DFT results

A C atom (bonded to 2 H, C and S) of intact adsorbed BuSH on bare (111)-oriented iridium surface (coverage 0.98 per nm²) was studied in r2SCAN ΔSCF on r2SCAN+rVV10 geometries (remark: not checked against measurements), where its core-level C 1s binding-energy shift (relative to C bonded to 2 H, C and S in gaseous BuSH, after adding the adsorbate-free surface's work function) equals -0.92 eV, its initial-state part of the C 1s shift (relative to C bonded to 2 H, C and S in gaseous BuSH, after adding the adsorbate-free surface's work function) equals 1.59 eV and its final-state (screening) part of the C 1s shift (relative to C bonded to 2 H, C and S in gaseous BuSH, after adding the adsorbate-free surface's work function) equals -2.51 eV.
Within RPBE//rev-vdW-DF2, Al/Sc-terminated Al$_{3}$Sc(111) with adsorbed Al(CH$_{3}$)BrCl (remark: the same calculation in rev-vdW-DF2 missed its lab check; some starts fell apart, so it may be short-lived) is found to have an adsorption energy (negative if bound) of -0.91 eV and a formation energy (against Al(s), HBr(g), CH4(g), HCl(g) and H2(g)) of -2.33 eV.
Within PBEsol on rescaled r2SCAN geometries, a freestanding 0.65-nm-diameter nanowire oriented along the [110] direction of tantalum phosphide (I4$_{1}$md) (10 atoms per repeat, as Ta5P5) (remark: partly reconstructed from the ideal cut) is found to have a density of states at the Fermi level of 0.546 states/(eV atom).
Within r²SCAN, an In atom (neighbours O at 2.05, 2.14 and 2.15 Å; H at 1.80 and 2.18 Å; nearest metal Zn at 3.25 Å; 1.8 Å from the defect) at an O vacancy holding two H (charge 0; as two H on metals; the missing O was bonded to 2 In and 1 Ga; nearest metals In at 1.8 Å, Ga at 2.1 Å, In at 2.4 Å, Ga at 3.1 Å and Zn at 3.4 Å) in amorphous indium gallium zinc oxide with an atomic ratio of In:Ga:Zn = 3:1:2 (remark: such values missed their lab check, which had only other elements; a learned potential made the glass; includes a lasting rearrangement of the glass) is found to have a quadrupole coupling C_Q of ¹¹⁵In of -232 MHz and a field-gradient asymmetry η of 0.45.
Within RPBE//r2SCAN+rVV10, the reaction AsH3(g) → AsH2* + H* (dissociative adsorption; AsH2 goes to the Al atom and H to the As atom) at two bonded surface atoms (bare Al and bare As) on clean (110) surface of AlAs (1.36 nm² cell) (remark: not checked against measurements) is found to have an adsorption energy before reaction (negative if bound) of -0.23 eV, a reaction energy (from the separated reactants to the product) of 0.26 eV and a reaction energy (from the separated reactants to the product, at the best site found) of -0.28 eV.
the Σ17 [001](410) STGB of an fcc aluminum bicrystal was studied in GGA-PBEsol (remark: the same calculation in r2SCAN missed its lab check), where its grain boundary energy equals 0.562 J/m².
Within CCSD(T)//PBE0-D3(BJ), the gas-phase reaction BCl(NMe2)2 → BCl(NMe2) + NMe2 (remark: not checked against measurements) is found to have a bond dissociation enthalpy at 298 K of 465.0 kJ/mol.
Within CCSD(T)//ωB97X-D3(BJ), the gas-phase dissociative electron attachment e⁻ + SiCl(OMe)2 → SiCl(OMe) + OCH3⁻ (remark: not checked against measurements) is found to have a thermochemical threshold energy at 0 K of 1.34 eV.
Ge$_{3}$LuNi (Cmmm) (r2SCAN structure, axes c < a < b) was studied in LAK, where its ballistic conductance per area (across the (111) plane) equals 0.405 ×10¹⁵ S/m².
Within LAK on r2SCAN geometries, a Zn atom (with a share of the trapped electrons; neighbours O at 1.95, 2.05 and 2.42 Å; nearest metal In at 2.73 Å; 3.73 Å from the defect) at interstitial H (charge -1; as a hydroxyl; nearest metals Ga at 2.3 Å, Ga at 2.8 Å, In at 2.9 Å, Zn at 2.9 Å and In at 3.3 Å) in amorphous indium gallium zinc oxide with an atomic ratio of In:Ga:Zn = 2:2:1 (remark: such values missed their lab check; a learned potential made the glass; metals trap two of the electrons, and in HSE06 such forms are almost never as stable as charge +1; includes a lasting rearrangement of the glass) is found to have a quadrupole coupling C_Q of ⁶⁷Zn of 28.3 MHz and a field-gradient asymmetry η of 0.70.
monoclinic HfO$_{2}$ of space group P21/c doped with Al (3.12% of cation sites) and Gd (3.12% of cation sites), compensated by vacancies on 1.56% of O sites (stress-free, one quasi-random Hf30AlGdO63 cell) was studied in r2SCAN+rVV10 (remark: not checked against measurements), where its Hill bulk modulus equals 190 GPa and its Hill shear modulus equals 101 GPa.
SiH$_{4}$ on hydroxylated m-HfO$_{2}$($\bar{1}$11) (2.3 terminal OH, 2.3 bridging OH, 2.3 H$_{2}$O per nm²) (coverage 0.76 per nm², intact) was studied in r2SCAN+rVV10, where its shortest bond from adsorbate H to surface Hf equals 2.42 Å and its largest change in Si-H bond length on adsorption equals 0.017 Å.
Within transition-state theory on HSE06-D3(BJ)//r2SCAN+rVV10, the reaction [C4H9O3P]H* + MoO2Cl2 → [C4H9O3P]MoO2Cl* + HCl at a full inhibitor layer of butylphosphonic acid (bound by BuPO3H2 + OH* → PC4H10O3* + H2O; 3.4 per nm²) on amorphous MoO$_{3}$ with an OH density of 4.1 nm⁻², as a model of native Mo oxide (1.46 nm² cell, gas at 10 Pa) (remark: not checked against measurements; a chelated product may be lower; from a constrained structure, not a true saddle; one patch of a glass that a learned potential made; with estimated vibrations) is found to have a log10 of the reverse rate constant in s⁻¹ (400 °C) of 10.9.
the gas-phase reaction TiCl3(acac) → TiCl3 + acac (acac: acetylacetonato) was studied in ωB97M-V//PBE0-D3(BJ) (remark: not checked against measurements; unsure, as CCSD(T) disagrees), where its bond dissociation enthalpy at 298 K equals 345.4 kJ/mol, its Gibbs energy of reaction at 298 K and 1 bar equals 283 kJ/mol, its Gibbs energy of reaction at 500 K and 1 bar equals 240 kJ/mol and its Gibbs energy of reaction at 700 K and 1 bar equals 198 kJ/mol.
A W$_{\mathrm{In}}$-Vac$_{\mathrm{In}}$ pair in IGZO (P2/m) (Ga and Zn ordered in rows, charge +2, spin 1, on the In site with 6 O at a mean 2.19 Å and the In site with 6 O at a mean 2.19 Å, about C2 symmetry, nucleus: W with 6 O at 1.80 to 2.07 Å, part of the defect, 5.2 Å from the atom with the most spin) was studied in PBEsol on HSE06 geometries (remark: transition-metal guests' couplings missed their lab check; the PAW potential made test molecules' isotropic parts too large; the isotropic part lacks core polarization), where its isotropic ¹⁸³W hyperfine coupling a equals -0.03 MHz.
tetragonal (P42/nmc) ZrO2 with Ca on 3.12% of the cation sites, compensating vacancies on 1.56% of the O sites and uncompensated vacancies on 3.12% of the O sites (stress-free, one quasi-random Zr31CaO61 cell) was studied in r2SCAN+rVV10, where its mean Bader charge of Ca equals 1.58 e, its mean Bader charge of Zr equals 2.62 e and its mean Bader charge of O equals -1.36 e.
Within BEEF-vdW on rescaled rev-vdW-DF2 geometries, Ta_Mo defect at a depth of 4.6 Å in Mo/Si-terminated tetragonal MoSi$_{2}$(110) (remark: the same calculation in rev-vdW-DF2 missed its lab check on pure metals) is found to have a substitution energy (Ta taken from solid Ta, Mo returned to solid Mo) of 0.47 eV.
Within transition-state theory on ωB97M-V//r2SCAN+rVV10, an inhibitor layer of pyridine (bound by pyridine → pyridine*) on amorphous SiO2 with 4.1 OH per nm² (1.45 nm² cell, 0.7 molecules per nm²) (remark: r2SCAN+rVV10 missed its lab check on layers' densities and losses; one patch of a glass that a learned potential made; the slab has a lower form; this layer may not form) is found to have a log10 of the rate constant of molecular desorption in s⁻¹ (150 °C) of 4.4, a log10 of the rate constant of molecular desorption in s⁻¹ (250 °C) of 6.8, a log10 of the rate constant of molecular desorption in s⁻¹ (350 °C) of 8.3 and a log10 of the rate constant of molecular desorption in s⁻¹ (450 °C) of 9.5.
Within DFT-LDA, a parallel bilayer of H-MoTe2 midway between AbA BcB and AbA CaC stacking (under a vertical pressure of 0.5 GPa, sites lettered from the bottom, anions in capitals) (remark: not checked against measurements) is found to have an energy (enthalpy) relative to AbA BcB stacking of 32.23 meV per unit cell and an interlayer spacing between the facing atomic planes of 3.435 Å.
w-AlN with 8.33% La on the cation sublattice, ordered as complete columns parallel to c (stress-free, Al44La4N48 cell, single domain) was studied in r2SCAN+rVV10 (remark: not checked against measurements), where its elastic constant C11 equals 344 GPa, its elastic constant C12 equals 138 GPa, its elastic constant C13 equals 97 GPa, its elastic constant C33 equals 392 GPa and its elastic constant C44 equals 97 GPa.
Within transition-state theory on ωB97M(2)//PBE0-D3(BJ), the gas-phase reaction SnCl3(OMe) → SnHCl3 + HCHO (remark: not checked against measurements) is found to have a log10 of the high-pressure rate constant in s⁻¹ (200 °C) of -13.2, a log10 of the high-pressure rate constant in s⁻¹ (300 °C) of -8.5 and a log10 of the high-pressure rate constant in s⁻¹ (400 °C) of -5.3.
Within r2SCAN+rVV10//rev-vdW-DF2, solid Zr(C8H14NO2)2(OiPr)2 (C8H14NO2 has SMILES CCN(CC)C(=O)C=C(C)[O-]) (molecular crystal, space group P21/c, 4 formula units per primitive cell) (remark: the same calculation in rev-vdW-DF2 missed its lab check on differences between like compounds) is found to have a static sublimation energy (no vibrations) of 186.8 kJ/mol and a sublimation enthalpy at 298 K (estimated as the static energy minus 2RT) of 181.8 kJ/mol.
Within dielectric-dependent r2SCAN hybrid on r2SCAN geometries, V substituting for Si at the C-core basal-plane 90° Shockley partial in silicon carbide (P6$_{3}$mc) (4H polytype, Burgers vector 1/3⟨1-100⟩, line along ⟨11-20⟩, glide plane (0001), core structure: glide set, with the double-period reconstruction, one defect per 12.3 Å of line) (remark: the same calculation in r2SCAN missed its lab check in Si) is found to have a binding energy to the dislocation (positive if they attract, charge 0) of 0.90 eV.
Within ωB97X-D3(BJ), gaseous Hf(NCO)4⁺ (doublet, cation of: tetrakis(isocyanato)hafnium) is found to have a zero-point energy of 1.413 eV.